First-principles data

| Compound | Case | Method | Remark | Result |
|---|---|---|---|---|
| amorphous mixed oxide of indium, gallium and zinc in the atomic proportions 5:1:3 | O atom (bonded to 3 In and 1 Zn; 3.56 Å from the defect) at an O vacancy holding one H (charge +1; as H on metal; the missing O was bonded to 2 In and 1 Zn; nearest metals In at 2.1 Å, In at 2.1 Å, Zn at 2.2 Å, In at 3.2 Å and Zn at 3.2 Å) | LAK on r²SCAN geometries | such values missed their lab check; a learned potential made the glass | ¹⁷O quadrupole coupling constant (C_Q) -1.03 MHz |
| non-crystalline InGaZnO4 | O atom (bonded to 2 In and 1 Ga; 3.32 Å from the defect) at an O vacancy (charge 0; the missing O was bonded to 1 In, 2 Ga and 1 Zn; nearest metals Ga at 1.5 Å, Ga at 1.7 Å, Zn at 2.2 Å, In at 2.4 Å and Ga at 3.5 Å) | r2SCAN meta-GGA | such values missed their lab check; a learned potential made the glass; the sign means little, as η is near 1 | ¹⁷O quadrupole coupling constant (C_Q) 4.14 MHz; EFG asymmetry parameter η 1 |
| amorphous In-Ga-Zn oxide (In:Ga:Zn = 2:1:1) | O atom (bonded to 2 In and 2 Ga; to 1 In and 2 Ga without the defect; 3.84 Å from the defect) at interstitial H (charge -1; as a hydroxyl; nearest metals In at 2.5 Å, In at 2.7 Å, Zn at 2.8 Å, Zn at 2.8 Å and In at 2.9 Å) | HSE06 on r²SCAN geometries | such values missed their lab check; a learned potential made the glass; the structure isn't a minimum in HSE06; metals trap two of the electrons, and in HSE06 such forms are almost never as stable as charge +1; includes a lasting rearrangement of the glass | ¹⁷O quadrupole coupling constant (C_Q) 2.64 MHz |
| non-crystalline In2O3 | O atom (bonded to 4 In; 3.41 Å from the defect) at interstitial H (charge -1; as a hydroxyl; nearest metals In at 2.6 Å, In at 2.7 Å, In at 2.7 Å, In at 3.2 Å and In at 3.2 Å) | r2SCAN meta-GGA | such values missed their lab check; a learned potential made the glass; it may ionize in a larger cell; metals trap two of the electrons, and in HSE06 such forms are almost never as stable as charge +1; includes a lasting rearrangement of the glass; the sign means little, as η is near 1 | ¹⁷O quadrupole coupling constant (C_Q) 1.82 MHz; EFG asymmetry parameter η 0.99 |
| amorphous mixed oxide of indium, gallium and zinc in the atomic proportions 4:2:3 | O atom (bonded to 2 In, 1 Ga and 1 Zn; 3.65 Å from the defect) at interstitial H (charge -1; as a hydroxyl; nearest metals Zn at 2.7 Å, Ga at 2.7 Å, Zn at 2.7 Å, In at 2.8 Å and In at 3.0 Å) | HSE06 on r²SCAN geometries | such values missed their lab check; a learned potential made the glass; metals trap two of the electrons, and in HSE06 such forms are almost never as stable as charge +1; includes a lasting rearrangement of the glass | ¹⁷O quadrupole coupling constant (C_Q) -1.50 MHz |
| In-Zn-O in the amorphous phase (In:Zn at. ratio 1:3) | O atom (bonded to 2 In and 2 Zn; 3.26 Å from the defect) at an O vacancy (charge +2; the missing O was bonded to 1 In and 3 Zn; nearest metals Zn at 2.0 Å, Zn at 2.3 Å, In at 2.6 Å, Zn at 2.7 Å and Zn at 3.3 Å) | r2SCAN meta-GGA | such values missed their lab check; a learned potential made the glass; the sign means little, as η is near 1 | ¹⁷O quadrupole coupling constant (C_Q) 3.70 MHz; EFG asymmetry parameter η 0.91 |
| In-Ga-O in the amorphous phase (In:Ga at. ratio 2:1) | O atom (bonded to 2 In and 2 Ga; to 1 In and 2 Ga without the defect; 2.85 Å from the defect) at an O vacancy holding one H (charge -1; as H on metal; the missing O was bonded to 2 In and 1 Ga; nearest metals In at 1.4 Å, In at 1.9 Å, Ga at 2.2 Å, In at 3.4 Å and In at 3.4 Å) | LAK on r²SCAN geometries | such values missed their lab check; a learned potential made the glass; metals trap two of the electrons, and in HSE06 such forms are almost never as stable as charge +1 | ¹⁷O quadrupole coupling constant (C_Q) 2.34 MHz |
| non-crystalline Ga2O3 | O atom (bonded to 3 Ga; 2.55 Å from the defect) at an O vacancy holding one H (charge -1; as H on metal; the missing O was bonded to 3 Ga; nearest metals Ga at 1.5 Å, Ga at 1.7 Å, Ga at 2.2 Å, Ga at 2.9 Å and Ga at 3.4 Å) | r2SCAN meta-GGA | such values missed their lab check; a learned potential made the glass; metals trap two of the electrons, and in HSE06 such forms are almost never as stable as charge +1; includes a lasting rearrangement of the glass | ¹⁷O quadrupole coupling constant (C_Q) 6.18 MHz; EFG asymmetry parameter η 0.37 |
| amorphous mixed oxide of indium, gallium and zinc in the atomic proportions 2:3:1 | O atom (bonded to 2 Ga; 1.75 Å from the defect) at interstitial H (charge -1; as a hydroxyl; nearest metals Zn at 2.5 Å, Ga at 2.5 Å, Ga at 2.6 Å, Ga at 2.8 Å and Ga at 3.2 Å) | HSE06 on r²SCAN geometries | such values missed their lab check; a learned potential made the glass; metals trap two of the electrons, and in HSE06 such forms are almost never as stable as charge +1 | ¹⁷O quadrupole coupling constant (C_Q) -6.28 MHz |
| In-Ga-O in the amorphous phase (In:Ga at. ratio 1:1) | O atom (bonded to 1 In and 2 Ga; 3.01 Å from the defect) at interstitial H (charge -1; as a hydroxyl; nearest metals Ga at 2.5 Å, In at 2.7 Å, Ga at 2.8 Å, In at 3.1 Å and Ga at 3.3 Å) | HSE06 on r²SCAN geometries | such values missed their lab check; a learned potential made the glass; it may ionize in a larger cell; metals trap two of the electrons, and in HSE06 such forms are almost never as stable as charge +1; includes a lasting rearrangement of the glass | ¹⁷O quadrupole coupling constant (C_Q) 4.09 MHz |
| amorphous mixed oxide of indium, gallium and zinc in the atomic proportions 1:3:2 | O atom (bonded to 1 In, 1 Ga and 1 Zn at 1.81 to 2.08 Å), quenched structure 7, no defects | LAK on r²SCAN geometries | such values missed their lab check; a learned potential made the glass | ¹⁷O quadrupole coupling constant (C_Q) 3.92 MHz |
| amorphous mixed oxide of indium, gallium and zinc in the atomic proportions 2:1:2 | O atom (bonded to 2 In and 1 Zn at 1.99 to 2.08 Å), quenched structure 3, no defects | r²SCAN with semicore states | such values missed their lab check; a learned potential made the glass | ¹⁷O quadrupole coupling constant (C_Q) 4.58 MHz |